Relaxed structures from a DFT study of interstitial N at the coincidence interface of Al3Sc(111) with N-terminated wurtzite AlN(000-1)

They can include metastable forms and reference structures, such as a clean host or a free molecule. Learned potentials proposed many of the starting structures, and made any amorphous part.

A periodic cell (Al133N53Sc27), relaxed in r2SCAN with the first 42 atoms held:
213
Lattice="11.5584 0 0 -5.7792 10.0099 0 0.4357 -1.8215 26.6868" pbc="T T T"
Al 9.463 2.091 21.524
N 1.896 -0.734 21.646
N 5.02 0.044 21.645
N 8.093 0.797 21.587
N -0.288 1.554 21.588
N 5.932 3.157 21.632
N -2.54 3.924 21.591
N 0.586 4.606 21.641
N 3.678 5.422 21.628
N -1.651 6.96 21.646
N 4.521 8.515 21.634
N 2.839 2.342 21.706
N 6.767 6.238 21.708
N 1.432 7.695 21.701
Al 0.093 -0.245 22.242
Al 3.24 0.523 22.241
Al 6.345 1.363 22.238
Al 4.173 3.673 22.249
Al -1.172 5.153 22.244
Al 1.919 5.875 22.246
Al 4.947 6.727 22.242
Al -3.413 7.491 22.241
Al -0.34 8.261 22.237
Al 8.54 -0.987 22.253
Al 1.031 2.829 22.266
Al 7.252 4.425 22.26
Al 2.216 -0.417 24.783
Al 5.123 -0.433 24.786
Al 5.075 4.538 24.823
Al 2.209 4.629 24.821
Al -2.12 7.066 24.789
Al 3.72 7.064 24.816
Al 8.05 -0.421 24.884
Al 10.939 -0.405 24.853
Al 6.552 2.018 24.858
Al 0.74 2.106 24.886
Sc 3.612 2.074 24.883
Al 7.989 4.525 24.888
Al -0.712 4.599 24.859
Sc 6.587 7.032 24.88
Sc 0.801 7.121 24.885
Sc 9.444 2.069 24.973
Al 3.243 2.208 0.536
Al 1.779 4.741 0.54
Al 4.68 4.703 0.523
Al 0.335 7.23 0.521
Al 6.114 7.201 0.538
Al -3.98 9.732 0.534
Al -1.108 9.724 0.536
Al 1.819 9.722 0.536
Al 4.698 9.73 0.521
Sc 0.374 2.24 0.577
Sc 6.136 2.183 0.578
Al 9.038 2.208 0.574
Al -1.101 4.739 0.577
Al 7.553 4.705 0.576
Sc -2.574 7.23 0.579
Sc 3.238 7.221 0.576
Al 0.359 0.548 2.921
Sc 3.245 0.541 2.916
Al 6.137 0.536 2.917
Sc 9.03 0.532 2.913
Al -1.086 3.048 2.944
Al 1.802 3.049 2.917
Al 4.69 3.036 2.923
Al 7.58 3.037 2.946
Al -2.542 5.546 2.946
Al 3.241 5.547 2.922
Sc 6.121 5.542 2.915
Sc 0.356 5.556 2.916
Al -3.987 8.047 2.915
Al -1.098 8.049 2.919
Al 1.803 8.048 2.919
Al 4.687 8.043 2.918
Al 1.805 1.371 5.285
Al 4.705 1.368 5.287
Al 7.593 1.358 5.298
Al 10.477 1.365 5.291
Al 0.363 3.885 5.296
Sc 3.248 3.872 5.278
Al 6.134 3.875 5.302
Sc 9.027 3.87 5.348
Al -1.083 6.37 5.297
Al 1.808 6.375 5.295
Al 4.692 6.371 5.298
Al 7.57 6.368 5.295
Al -2.532 8.864 5.283
Sc 0.363 8.87 5.264
Al 3.251 8.873 5.292
Sc 6.139 8.871 5.266
Al 1.838 -0.267 7.645
Al 4.646 -0.32 7.637
Al 10.489 -0.278 7.634
Sc 0.376 2.251 7.648
Al 0.336 7.19 7.647
Al 7.541 -0.341 7.658
Al 3.293 2.146 7.664
Sc 6.187 2.167 7.668
Al 9.039 2.199 7.707
Al -1.085 4.696 7.723
Al 1.849 4.689 7.676
Al 4.71 4.681 7.667
Al 7.566 4.712 7.704
Sc -2.575 7.165 7.658
Sc 3.253 7.21 7.686
Al 6.139 7.248 7.67
Al 0.499 0.621 9.873
Al -1.217 8.069 9.891
Al 5.926 0.339 9.977
Sc 8.951 0.487 10.008
Al 4.778 2.902 9.974
Al 2.057 2.96 10.02
Al 3.304 5.521 10.04
Al 1.728 7.995 10.043
Al 4.709 8.138 10.016
Al -4.008 8.294 10.027
Al -1.038 3 10.14
Al 7.64 3.084 10.075
Sc 0.433 5.443 10.059
Sc 6.161 5.659 10.075
Al -2.529 5.499 10.159
N 7.72 2.611 11.941
Sc 3.238 0.598 11.978
Sc 0.08 -0.548 12.303
Al 0.791 2.62 12.33
Sc 3.75 3.867 12.308
Sc -0.015 8.454 12.319
Al 6.239 1.532 12.383
Al 9.404 1.89 12.43
Al 7.067 4.353 12.387
Al -1.027 5.585 12.404
Al 1.907 6.244 12.416
Al 4.748 6.653 12.418
Al -3.111 7.416 12.354
Al 2.996 8.886 12.433
N 3.224 0.558 14.175
N 6.335 1.353 14.318
N 9.45 2.086 14.329
N 0.972 2.864 14.275
N 7.23 4.423 14.294
N -1.215 5.173 14.282
N -3.447 7.48 14.28
N 8.555 -0.963 14.4
N 0.118 -0.235 14.386
N 4.083 3.652 14.367
N 1.883 5.951 14.366
N 5 6.706 14.367
N -0.307 8.296 14.391
Al 1.921 -0.725 14.817
Al 4.981 0.079 14.835
Al 2.762 2.327 14.807
Al -2.551 3.893 14.837
Al 0.562 4.655 14.833
Al 6.781 6.217 14.836
Al -1.651 7 14.826
Al 8.102 0.821 14.89
Al -0.337 1.562 14.86
Al 5.866 3.15 14.854
Al 3.655 5.447 14.897
Al 1.455 7.752 14.894
Al 4.553 8.499 14.886
N 1.92 -0.731 16.733
N 4.99 0.066 16.745
N 2.774 2.334 16.72
N 0.561 4.652 16.743
N 6.79 6.213 16.742
N -1.664 6.971 16.738
N 8.116 0.829 16.808
N -0.338 1.587 16.788
N 5.896 3.141 16.752
N -2.548 3.89 16.767
N 3.665 5.435 16.791
N 1.445 7.737 16.785
N 4.557 8.502 16.785
Al 8.557 -1.002 17.298
Al 0.131 -0.236 17.262
Al 3.223 0.559 17.301
Al 6.316 1.344 17.288
Al 9.454 2.103 17.336
Al 1.021 2.866 17.284
Al 4.104 3.629 17.278
Al 7.22 4.428 17.284
Al -1.203 5.188 17.277
Al 1.885 5.943 17.306
Al 5.012 6.711 17.306
Al -3.434 7.483 17.29
Al -0.335 8.267 17.275
N 8.542 -1.016 19.197
N 0.133 -0.247 19.17
N 3.225 0.555 19.205
N 6.311 1.336 19.183
N 1.052 2.859 19.184
N 4.122 3.627 19.188
N 7.218 4.442 19.185
N -1.192 5.193 19.176
N 1.889 5.932 19.206
N 5.008 6.714 19.207
N -3.435 7.48 19.199
N -0.33 8.262 19.192
N 9.458 2.098 19.328
Al 1.904 -0.74 19.744
Al 4.997 0.041 19.743
Al 8.039 0.743 19.683
Al -0.217 1.542 19.681
Al 5.9 3.142 19.74
Al -2.568 3.998 19.689
Al 0.577 4.642 19.748
Al 3.674 5.424 19.733
Al -1.652 6.981 19.742
Al 4.55 8.505 19.738
Al 2.821 2.35 19.776
Al 6.772 6.229 19.775
Al 1.432 7.71 19.765

A periodic cell (Al133N53Sc27), relaxed in r2SCAN with the first 42 atoms held:
213
Lattice="11.5584 0 0 -5.7792 10.0099 0 0.4357 -1.8215 26.6868" pbc="T T T"
Al 9.463 2.091 21.524
N 1.896 -0.734 21.646
N 5.02 0.044 21.645
N 8.093 0.797 21.587
N -0.288 1.554 21.588
N 5.932 3.157 21.632
N -2.54 3.924 21.591
N 0.586 4.606 21.641
N 3.678 5.422 21.628
N -1.651 6.96 21.646
N 4.521 8.515 21.634
N 2.839 2.342 21.706
N 6.767 6.238 21.708
N 1.432 7.695 21.701
Al 0.093 -0.245 22.242
Al 3.24 0.523 22.241
Al 6.345 1.363 22.238
Al 4.173 3.673 22.249
Al -1.172 5.153 22.244
Al 1.919 5.875 22.246
Al 4.947 6.727 22.242
Al -3.413 7.491 22.241
Al -0.34 8.261 22.237
Al 8.54 -0.987 22.253
Al 1.031 2.829 22.266
Al 7.252 4.425 22.26
Al 2.216 -0.417 24.783
Al 5.123 -0.433 24.786
Al 5.075 4.538 24.823
Al 2.209 4.629 24.821
Al -2.12 7.066 24.789
Al 3.72 7.064 24.816
Al 8.05 -0.421 24.884
Al 10.939 -0.405 24.853
Al 6.552 2.018 24.858
Al 0.74 2.106 24.886
Sc 3.612 2.074 24.883
Al 7.989 4.525 24.888
Al -0.712 4.599 24.859
Sc 6.587 7.032 24.88
Sc 0.801 7.121 24.885
Sc 9.444 2.069 24.973
Al 3.225 2.212 0.532
Al 1.763 4.747 0.535
Al 4.665 4.71 0.518
Al 0.318 7.235 0.52
Al 6.096 7.205 0.533
Al -3.999 9.737 0.534
Al -1.125 9.729 0.533
Al 1.801 9.727 0.536
Al 4.68 9.735 0.517
Sc 0.356 2.246 0.574
Sc 6.118 2.187 0.572
Al 9.021 2.211 0.57
Al -1.118 4.747 0.574
Al 7.536 4.709 0.57
Sc -2.592 7.236 0.579
Sc 3.22 7.228 0.573
Al 6.105 0.543 2.912
Sc 8.999 0.54 2.91
Al 0.326 0.555 2.912
Sc 3.211 0.55 2.911
Al 4.659 3.045 2.913
Al 7.548 3.048 2.932
Al -1.117 3.057 2.934
Al 1.768 3.059 2.908
Al -2.575 5.557 2.938
Sc 0.324 5.567 2.911
Al 3.209 5.561 2.916
Sc 6.091 5.553 2.908
Al -4.019 8.056 2.913
Al -1.129 8.06 2.92
Al 1.771 8.058 2.919
Al 4.656 8.052 2.914
Al 1.745 1.386 5.27
Al 4.652 1.381 5.274
Al 7.546 1.367 5.28
Al 10.424 1.373 5.287
Al 0.317 3.897 5.28
Sc 3.194 3.887 5.257
Al 6.09 3.889 5.282
Sc 8.987 3.882 5.316
Al -1.128 6.388 5.297
Al 1.758 6.389 5.293
Al 4.643 6.385 5.287
Al 7.52 6.38 5.296
Al -2.58 8.879 5.285
Sc 0.317 8.888 5.273
Al 3.205 8.881 5.288
Sc 6.09 8.886 5.26
Al 1.774 -0.252 7.641
Al 10.432 -0.267 7.647
Al 3.202 2.168 7.628
Sc 6.132 2.177 7.622
Sc 0.295 2.269 7.629
Al 4.652 4.692 7.62
Al 4.584 -0.291 7.655
Al 7.5 -0.318 7.677
Al 8.979 2.209 7.69
Al -1.144 4.724 7.697
Al 1.775 4.705 7.667
Al 7.523 4.7 7.672
Sc -2.632 7.186 7.671
Al 0.274 7.211 7.657
Sc 3.198 7.223 7.677
Al 6.078 7.261 7.668
Al 4.618 2.795 9.822
Al 0.436 0.653 9.857
Al -1.298 8.116 9.925
Al 5.922 0.372 10.03
Al 3.191 5.497 9.989
Al 1.686 7.998 10.031
Al -4.116 8.277 10.043
Sc 8.893 0.534 10.08
Al -1.155 3.049 10.092
Al 1.975 2.983 10.065
Al 7.541 3.01 10.102
Sc 0.312 5.489 10.07
Sc 6.078 5.578 10.062
Al 4.643 8.147 10.059
Al -2.62 5.53 10.18
Sc 3.253 0.527 11.953
N 5.753 5.231 12.089
Sc 0.058 -0.436 12.314
Sc 4.2 3.928 12.264
Al -3.036 7.484 12.32
Sc 0.019 8.405 12.299
Al 6.423 1.57 12.352
Al 0.716 2.707 12.362
Al -1.288 4.952 12.435
Al 1.984 6.176 12.413
Al 2.981 8.897 12.441
Al 9.431 2.16 12.456
Al 7.334 4.336 12.477
Al 4.758 6.729 12.504
N 3.252 0.562 14.146
N -3.403 7.457 14.238
N 6.389 1.33 14.31
N 1.005 2.867 14.287
N 8.582 -0.977 14.396
N 0.143 -0.231 14.397
N 9.462 2.07 14.394
N 4.123 3.647 14.366
N 7.28 4.403 14.402
N -1.191 5.157 14.356
N 1.907 5.942 14.365
N 5.012 6.741 14.421
N -0.292 8.265 14.36
Al 1.951 -0.733 14.798
Al 5.013 0.065 14.807
Al 2.8 2.343 14.792
Al 6.801 6.205 14.843
Al -1.62 6.965 14.842
Al 8.137 0.803 14.9
Al -0.312 1.565 14.874
Al 5.91 3.133 14.857
Al -2.522 3.874 14.9
Al 0.592 4.659 14.851
Al 3.679 5.436 14.904
Al 1.477 7.736 14.891
Al 4.575 8.515 14.919
N 1.943 -0.74 16.719
N 5.01 0.056 16.725
N 2.795 2.327 16.715
N -1.647 6.968 16.748
N 8.132 0.814 16.824
N -0.313 1.583 16.802
N 5.911 3.123 16.763
N -2.523 3.877 16.824
N 0.588 4.649 16.76
N 3.683 5.429 16.799
N 6.81 6.218 16.753
N 1.46 7.733 16.783
N 4.571 8.512 16.809
Al 8.569 -1.006 17.312
Al 0.155 -0.236 17.268
Al 3.243 0.553 17.29
Al 6.331 1.333 17.289
Al 9.472 2.089 17.348
Al 1.046 2.862 17.288
Al 4.123 3.619 17.278
Al 7.234 4.422 17.281
Al -1.181 5.181 17.289
Al 1.905 5.939 17.314
Al 5.029 6.711 17.304
Al -3.416 7.481 17.298
Al -0.319 8.263 17.277
N 8.549 -1.022 19.207
N 0.149 -0.249 19.176
N 3.236 0.552 19.199
N 6.318 1.33 19.186
N 1.065 2.856 19.19
N 4.131 3.624 19.191
N 7.223 4.44 19.188
N -1.178 5.194 19.188
N 1.9 5.932 19.213
N 5.018 6.712 19.209
N -3.424 7.479 19.205
N -0.319 8.261 19.195
N 9.468 2.089 19.341
Al 1.916 -0.742 19.745
Al 5.005 0.039 19.744
Al 8.047 0.739 19.683
Al -0.208 1.54 19.683
Al 5.908 3.14 19.737
Al -2.56 3.995 19.681
Al 0.588 4.64 19.749
Al 3.684 5.422 19.732
Al -1.643 6.98 19.742
Al 4.56 8.502 19.736
Al 2.831 2.347 19.774
Al 6.779 6.226 19.772
Al 1.44 7.708 19.768

A periodic cell (Al133N53Sc27), relaxed in r2SCAN with the first 42 atoms held:
213
Lattice="11.5584 0 0 -5.7792 10.0099 0 0.4357 -1.8215 26.6868" pbc="T T T"
Al 9.463 2.091 21.524
N 1.896 -0.734 21.646
N 5.02 0.044 21.645
N 8.093 0.797 21.587
N -0.288 1.554 21.588
N 5.932 3.157 21.632
N -2.54 3.924 21.591
N 0.586 4.606 21.641
N 3.678 5.422 21.628
N -1.651 6.96 21.646
N 4.521 8.515 21.634
N 2.839 2.342 21.706
N 6.767 6.238 21.708
N 1.432 7.695 21.701
Al 0.093 -0.245 22.242
Al 3.24 0.523 22.241
Al 6.345 1.363 22.238
Al 4.173 3.673 22.249
Al -1.172 5.153 22.244
Al 1.919 5.875 22.246
Al 4.947 6.727 22.242
Al -3.413 7.491 22.241
Al -0.34 8.261 22.237
Al 8.54 -0.987 22.253
Al 1.031 2.829 22.266
Al 7.252 4.425 22.26
Al 2.216 -0.417 24.783
Al 5.123 -0.433 24.786
Al 5.075 4.538 24.823
Al 2.209 4.629 24.821
Al -2.12 7.066 24.789
Al 3.72 7.064 24.816
Al 8.05 -0.421 24.884
Al 10.939 -0.405 24.853
Al 6.552 2.018 24.858
Al 0.74 2.106 24.886
Sc 3.612 2.074 24.883
Al 7.989 4.525 24.888
Al -0.712 4.599 24.859
Sc 6.587 7.032 24.88
Sc 0.801 7.121 24.885
Sc 9.444 2.069 24.973
Al 3.237 2.227 0.534
Al 4.676 4.722 0.518
Al 1.775 4.76 0.534
Al 0.33 7.246 0.519
Al 6.109 7.22 0.538
Al -1.114 9.742 0.531
Al 1.815 9.74 0.534
Al 4.693 9.748 0.518
Al -3.986 9.75 0.533
Sc 6.131 2.201 0.571
Al 9.034 2.224 0.572
Sc 0.368 2.258 0.577
Al 7.548 4.723 0.571
Al -1.107 4.758 0.572
Sc -2.58 7.249 0.576
Sc 3.234 7.241 0.573
Al 0.351 0.578 2.919
Sc 3.234 0.575 2.911
Al 6.128 0.57 2.908
Sc 9.023 0.566 2.91
Al -1.094 3.08 2.938
Al 1.792 3.083 2.911
Al 4.682 3.069 2.911
Al 7.57 3.069 2.933
Al -2.551 5.579 2.934
Sc 0.348 5.589 2.908
Al 3.23 5.583 2.914
Sc 6.112 5.576 2.91
Al -3.997 8.082 2.913
Al -1.107 8.084 2.915
Al 1.797 8.081 2.916
Al 4.678 8.078 2.917
Al 1.784 1.424 5.283
Al 4.691 1.423 5.27
Al 7.58 1.405 5.278
Al 10.46 1.41 5.299
Al 0.349 3.936 5.295
Sc 3.235 3.921 5.257
Al 6.121 3.924 5.284
Sc 9.011 3.915 5.315
Al -1.092 6.421 5.283
Al 1.791 6.425 5.288
Al 4.672 6.424 5.287
Al 7.554 6.42 5.283
Al -2.544 8.92 5.275
Sc 0.354 8.929 5.258
Al 3.239 8.922 5.29
Sc 6.124 8.92 5.274
Al 4.639 -0.232 7.631
Al 3.258 2.217 7.634
Sc 6.183 2.235 7.625
Al 4.698 4.737 7.641
Sc -2.596 7.237 7.627
Al 0.323 7.264 7.621
Al 7.552 -0.264 7.668
Al 1.821 -0.197 7.658
Al 10.473 -0.215 7.66
Sc 0.345 2.312 7.669
Al 9.028 2.255 7.697
Al 1.836 4.739 7.666
Al -1.105 4.77 7.67
Al 7.568 4.754 7.689
Sc 3.243 7.253 7.676
Al 6.119 7.298 7.677
Al 4.712 2.92 9.846
Al -1.305 8.236 9.83
Al 0.477 0.688 9.926
Al 2.031 3.046 10.047
Al 1.752 8.123 9.983
Al 4.669 8.176 10.039
Al -4.06 8.322 10.03
Al 5.958 0.424 10.063
Sc 8.957 0.608 10.073
Al 7.582 3.098 10.084
Al 3.322 5.539 10.054
Al -2.576 5.592 10.105
Sc 0.381 5.583 10.061
Sc 6.162 5.661 10.075
Al -1.093 3.126 10.179
Sc 3.203 0.544 11.955
N 0.245 6.039 12.086
Sc 0.078 -0.588 12.313
Al 0.816 2.499 12.337
Sc 3.969 3.789 12.301
Al -3.245 7.294 12.335
Sc -0.095 8.038 12.263
Al 6.385 1.636 12.363
Al 9.324 2.248 12.441
Al 7.316 4.38 12.447
Al 4.797 6.604 12.428
Al 2.942 8.833 12.424
Al -1.314 5.108 12.477
Al 2.04 6.147 12.505
N 3.242 0.527 14.147
N 6.368 1.312 14.292
N 0.972 2.837 14.261
N -3.443 7.444 14.282
N 0.119 -0.254 14.385
N 9.441 2.071 14.365
N 4.101 3.618 14.376
N 7.225 4.406 14.382
N -1.231 5.13 14.404
N 1.927 5.918 14.422
N 5.01 6.691 14.375
N -0.31 8.24 14.364
N 2.79 9.016 14.386
Al 1.932 -0.751 14.809
Al 5.009 0.028 14.796
Al 2.773 2.302 14.794
Al 5.886 3.112 14.848
Al 8.123 0.787 14.877
Al -0.346 1.544 14.868
Al -2.56 3.865 14.9
Al 0.568 4.642 14.85
Al 3.684 5.409 14.918
Al 6.782 6.196 14.868
Al -1.649 6.953 14.856
Al 1.461 7.726 14.899
Al 4.555 8.478 14.899
N 1.926 -0.748 16.726
N 5 0.043 16.722
N 2.778 2.311 16.712
N 8.122 0.801 16.807
N -0.334 1.569 16.795
N 5.899 3.107 16.757
N -2.553 3.863 16.824
N 0.575 4.628 16.761
N 3.687 5.412 16.81
N 6.792 6.203 16.769
N -1.662 6.96 16.762
N 1.449 7.723 16.79
N 4.561 8.486 16.793
Al 8.56 -1.018 17.305
Al 0.138 -0.251 17.264
Al 3.234 0.539 17.29
Al 6.322 1.318 17.284
Al 9.454 2.077 17.347
Al 1.03 2.846 17.289
Al 4.114 3.601 17.28
Al 7.214 4.406 17.293
Al -1.197 5.167 17.279
Al 1.898 5.923 17.303
Al 5.017 6.696 17.322
Al -3.43 7.471 17.303
Al -0.33 8.253 17.28
N 8.545 -1.027 19.203
N 0.138 -0.257 19.172
N 3.231 0.544 19.199
N 6.314 1.322 19.183
N 1.057 2.846 19.189
N 4.124 3.613 19.192
N 7.213 4.432 19.195
N -1.186 5.185 19.183
N 1.894 5.924 19.208
N 5.009 6.707 19.219
N -3.433 7.473 19.209
N -0.325 8.255 19.197
N 9.461 2.083 19.339
Al 1.909 -0.747 19.745
Al 5.001 0.032 19.744
Al 8.042 0.733 19.685
Al -0.215 1.532 19.683
Al 5.901 3.13 19.739
Al -2.567 3.99 19.68
Al 0.581 4.634 19.745
Al 3.676 5.414 19.732
Al -1.648 6.973 19.74
Al 4.553 8.498 19.74
Al 2.824 2.338 19.775
Al 6.773 6.221 19.776
Al 1.436 7.701 19.764

A periodic cell (Al133N53Sc27), relaxed in r2SCAN with the first 42 atoms held:
213
Lattice="11.5584 0 0 -5.7792 10.0099 0 0.4357 -1.8215 26.6868" pbc="T T T"
Al 9.463 2.091 21.524
N 1.896 -0.734 21.646
N 5.02 0.044 21.645
N 8.093 0.797 21.587
N -0.288 1.554 21.588
N 5.932 3.157 21.632
N -2.54 3.924 21.591
N 0.586 4.606 21.641
N 3.678 5.422 21.628
N -1.651 6.96 21.646
N 4.521 8.515 21.634
N 2.839 2.342 21.706
N 6.767 6.238 21.708
N 1.432 7.695 21.701
Al 0.093 -0.245 22.242
Al 3.24 0.523 22.241
Al 6.345 1.363 22.238
Al 4.173 3.673 22.249
Al -1.172 5.153 22.244
Al 1.919 5.875 22.246
Al 4.947 6.727 22.242
Al -3.413 7.491 22.241
Al -0.34 8.261 22.237
Al 8.54 -0.987 22.253
Al 1.031 2.829 22.266
Al 7.252 4.425 22.26
Al 2.216 -0.417 24.783
Al 5.123 -0.433 24.786
Al 5.075 4.538 24.823
Al 2.209 4.629 24.821
Al -2.12 7.066 24.789
Al 3.72 7.064 24.816
Al 8.05 -0.421 24.884
Al 10.939 -0.405 24.853
Al 6.552 2.018 24.858
Al 0.74 2.106 24.886
Sc 3.612 2.074 24.883
Al 7.989 4.525 24.888
Al -0.712 4.599 24.859
Sc 6.587 7.032 24.88
Sc 0.801 7.121 24.885
Sc 9.444 2.069 24.973
Al 3.244 2.208 0.533
Al 1.782 4.741 0.538
Al 4.681 4.704 0.519
Al 0.336 7.229 0.518
Al 6.114 7.2 0.534
Al -3.979 9.733 0.531
Al -1.106 9.723 0.534
Al 1.821 9.722 0.532
Al 4.697 9.731 0.517
Sc 0.375 2.24 0.574
Sc 6.137 2.183 0.575
Al 9.039 2.207 0.57
Al -1.1 4.741 0.572
Al 7.553 4.704 0.572
Sc -2.574 7.231 0.575
Sc 3.239 7.221 0.573
Al 0.36 0.546 2.914
Sc 3.246 0.541 2.911
Al 6.139 0.535 2.913
Sc 9.031 0.533 2.907
Al -1.086 3.047 2.933
Al 1.804 3.05 2.911
Al 4.691 3.035 2.918
Al 7.581 3.036 2.936
Al -2.541 5.548 2.934
Al 3.243 5.549 2.918
Sc 6.123 5.541 2.91
Sc 0.359 5.558 2.91
Al -3.986 8.046 2.908
Al -1.096 8.05 2.912
Al 4.686 8.043 2.915
Al 1.805 8.05 2.914
Al 1.803 1.371 5.274
Al 4.707 1.369 5.284
Al 7.6 1.355 5.294
Al 10.473 1.361 5.284
Al 0.369 3.884 5.281
Sc 3.25 3.873 5.272
Al 6.138 3.872 5.296
Sc 9.031 3.875 5.315
Al -1.075 6.373 5.285
Al 1.812 6.379 5.289
Al 4.693 6.372 5.29
Al 7.571 6.368 5.281
Al -2.527 8.863 5.271
Sc 0.365 8.874 5.259
Al 3.254 8.873 5.287
Sc 6.142 8.865 5.259
Al 1.847 -0.277 7.632
Al 4.657 -0.307 7.636
Al 10.495 -0.286 7.623
Sc 0.374 2.252 7.625
Sc -2.568 7.162 7.628
Al 0.342 7.198 7.643
Al 7.556 -0.336 7.667
Al 3.285 2.147 7.654
Sc 6.197 2.168 7.667
Al 9.051 2.195 7.672
Al -1.077 4.702 7.689
Al 1.85 4.685 7.676
Al 4.723 4.671 7.657
Al 7.586 4.686 7.697
Sc 3.249 7.198 7.676
Al 6.141 7.225 7.667
Al 0.589 0.632 9.831
Al 4.723 2.859 9.919
Al -1.243 8.092 9.854
Al 5.991 0.34 10.043
Al 2.043 2.973 10.033
Al 3.333 5.502 10.034
Al 4.748 8.055 9.988
Sc 9.011 0.5 10.065
Al -1.058 3.055 10.107
Al -2.52 5.512 10.09
Sc 0.412 5.466 10.076
Sc 6.193 5.566 10.07
Al 1.727 7.986 10.053
Al -4.03 8.259 10.058
Al 7.621 3.001 10.175
Sc 3.25 0.58 11.954
N 9.477 0.39 12.094
Sc 11.379 -0.306 12.275
Al 6.144 1.657 12.337
Sc 3.829 3.851 12.301
Al -3.167 7.295 12.346
Sc -0.101 8.315 12.301
Al 0.754 2.783 12.35
Al 7.448 4.43 12.434
Al -1.262 5.098 12.448
Al 1.91 6.182 12.429
Al 4.763 6.674 12.413
Al 9.457 2.204 12.485
Al 2.891 8.797 12.519
N 3.214 0.555 14.147
N 6.356 1.358 14.265
N 0.978 2.879 14.304
N -3.447 7.472 14.266
N 0.104 -0.224 14.388
N 9.436 2.122 14.413
N 4.092 3.652 14.364
N 7.235 4.425 14.355
N -1.202 5.178 14.384
N 1.886 5.946 14.375
N 5.001 6.711 14.367
N -0.325 8.275 14.374
N 2.758 9.012 14.444
Al 1.9 -0.728 14.795
Al 4.986 0.073 14.798
Al 2.765 2.329 14.803
Al 5.882 3.154 14.845
Al 6.774 6.217 14.847
Al -1.657 6.986 14.848
Al 8.118 0.818 14.874
Al -0.345 1.578 14.882
Al -2.55 3.905 14.901
Al 0.57 4.665 14.873
Al 3.662 5.447 14.899
Al 1.434 7.736 14.912
Al 4.555 8.498 14.906
N 1.92 -0.732 16.721
N 4.994 0.067 16.719
N 2.778 2.331 16.718
N 8.11 0.824 16.807
N -0.334 1.587 16.808
N 5.896 3.134 16.75
N -2.551 3.897 16.824
N 0.571 4.653 16.776
N 3.668 5.434 16.795
N 6.786 6.219 16.754
N -1.67 6.98 16.757
N 1.432 7.728 16.8
N 4.557 8.502 16.798
Al 8.55 -1.002 17.293
Al 0.134 -0.235 17.266
Al 3.226 0.555 17.29
Al 6.316 1.341 17.285
Al 9.448 2.1 17.336
Al 1.028 2.864 17.293
Al 4.108 3.624 17.276
Al 7.213 4.43 17.292
Al -1.2 5.193 17.291
Al 1.89 5.942 17.322
Al 5.011 6.711 17.315
Al -3.438 7.488 17.297
Al -0.341 8.271 17.282
N 8.541 -1.016 19.197
N 0.136 -0.248 19.174
N 3.227 0.553 19.199
N 6.309 1.335 19.183
N 1.055 2.857 19.193
N 4.122 3.626 19.189
N 7.211 4.443 19.194
N -1.189 5.198 19.19
N 1.893 5.934 19.218
N 5.006 6.714 19.214
N -3.437 7.482 19.206
N -0.331 8.267 19.198
N 9.457 2.094 19.336
Al 1.905 -0.739 19.745
Al 4.997 0.042 19.745
Al 8.039 0.742 19.681
Al -0.218 1.541 19.679
Al 5.899 3.141 19.739
Al -2.569 3.998 19.682
Al 0.579 4.642 19.749
Al 3.675 5.423 19.735
Al -1.653 6.983 19.742
Al 4.548 8.506 19.736
Al 2.823 2.348 19.774
Al 6.77 6.23 19.776
Al 1.433 7.713 19.764
